formula & symmetry & theory & near-Fermi-level density of states (DOS, window half-width ≈ 0.4 eV) [states/eV per atom] \\
\hline
MgAgZn$_{2}$S$_{4}$ & Ama2 & r²SCAN+SOC & 0.383 \\